DFT results

NbWS4 (niobium tungsten sulfide) [P-6m2], Bi_{Nb} defect, 1 of 4 replaced by PET-OMat-S (machine-learned potential) (remark: doubtful: it includes the strain energy of another functional's geometry) => substitutional energy 5.35 eV